Simulation summary

With DFT (PBEsol), we obtain for Sn2PbSrO6 (P4/nbm, #125) an effective mass of electrons of 0.51 m_0. With DFT (PBEsol), we obtain for ordered Mg0.25Cd0.5Hg0.25S (I-42m, #121) (-0.8% [100] uniaxial strain) an effective mass of electrons of 0.14 m_0. With HSE06+D3, we obtain for C2HgN2Se2 (C2/m, #12) (external pressure of 2 GPa) an effective mass of electrons of 0.70 m_0. Calculations on lithium hexachloroniobate (R-3, #148) with DFT-LDA yield an effective mass of electrons of 1.42 m_0.